Computed values

At the LDA level, the CaNiIn4(110) surface (space group No. 63) (12.7 Å thick layer) shows a workfunction of 3.9 eV. At the MACE-MPA-0 (machine-learned potential) level, FePd2Ni6 (space group No. 12) (remark: without LO-TO splitting) shows a highest-frequency Γ mode without LO–TO splitting of 243 cm^-1. According to r2SCAN+SOC, the Pd2Au2AgCu2(001) surface (space group No. 12) (5.9 Å thick layer) (remark: doubtful) has a density of states N(E) averaged over approximately EF ± 0.2 eV of 0.312 states/eV per atom. According to revTPSS, ZrNb5Au2 (space group No. 115) has a density of states N(E) averaged over approximately EF ± 0.4 eV of 1.070 states/eV per atom. According to r²SCAN, the Sc4AgIn2Ga(10-10) surface (space group No. 166) (5.6 Å thick layer) has a surface formation energy of 1.3 J/m2. According to PBEsol, the alpha-quartz germanium oxide(10-11) surface (space group No. 152) (6.9 Å thick layer) has an EA of 6.0 eV. At the PBEsol level, In2GaAs2Sb (space group No. 119) shows a compression modulus of 53 GPa. According to OFR2, the point defect Zn_Al in WAlO4 (space group No. 12) (16.7% Zn-doped) has a calculated HOMO-LUMO energy gap ΔEHL of 0.552 eV. According to HSE06, the MgPtNiAl(110) surface (space group No. 216) (12.8 Å thick layer) (remark: doubtful: it includes the strain energy of another functional's geometry) has a surface formation energy of 1.3 J/m2. According to HSE06, the SrYPt2P2(11-20) surface (space group No. 164) (4.1 Å thick layer) (remark: doubtful: it includes the strain energy of another functional's geometry) has a surface formation energy of 1.3 J/m2. At the PBEsol level, the point defect Sc_Pt (site 1 of 2) in Ni3Ti-type TiPt3 (1 out of 24) shows a density of states N(E) averaged over approximately EF ± 0.4 eV of 0.588 states/eV per atom. At the HSE06 level, the Pd2P(111) surface (space group No. 225) (19.6 Å thick layer) shows a density of states N(E) averaged over approximately EF ± 0.2 eV of 0.490 states/eV per atom. According to DD-RSH-CAM, the point defect Ge_C (5-fold site) in dimagnesium tricarbide (Mg2C3) (space group No. 12) (1 out of 24) has a calculated maximum bandgap in the neighbourhood of the Fermi energy of 2.131 eV and a calculated HOMO-LUMO energy gap ΔEHL of 2.131 eV. According to r²SCAN, In8AlGaAs10 (space group No. 8) has a mass per unit volume of 5.375 g cm⁻³, a mean distance to the closest neighbouring atom of 2.568 Å, a lattice parameter a of 7.371 Å, a unit-cell parameter b of 21.29 Å, a c-axis length of 7.371 Å and a β (conventional cell) of 109.5 °. At the PBEsol+DMFT level, a thin (001)-oriented layer of RuGaO4 (approximately 8 Å in thickness, {101}-oriented with respect to the parent tetragonal axes) shows a largest paramagnetic-state d-shell local moment at long times of 1.127 Bohr magnetons, an instantaneous d-shell moment (maximum over sites) of 1.918 Bohr magnetons and an effective mass enhancement of 2.280. At the SevenNet-0 (machine-learned potential) level, MnCoFe6Pt2Ni6 (space group Cm) shows a transverse acoustic velocity vT in polycrystalline form of 2.124 km/s and a θD from elastic constants of 311.5 K.